Computed values

When defect chalcopyrite Al2CdTe4 (space group I-4, No. 82) (evaluated at temperature T = 300 K) is calculated with r²SCAN+rVV10, the phonon thermal conductivity is 3.6 W m-1 K-1, the κL (isotopically pure) is 3.7 W m-1 K-1, the lattice thermal conductivity including grain-boundary scattering (100 nm grains) is 2.0 W m-1 K-1, the lattice heat diffusivity is 3.0 mm²/s, the constant-volume heat capacity is 1.21 MJ/(m³ K) and the heat-capacity-weighted anharmonic linewidth-to-frequency ratio in percent is 0.88. We ran r2SCAN on tetragonal CaO4SrTi (space group I4mm, No. 107) (remark: without LO-TO splitting) and found that its highest phonon wavenumber at q = 0 (without LO–TO splitting) is 619 cm^-1.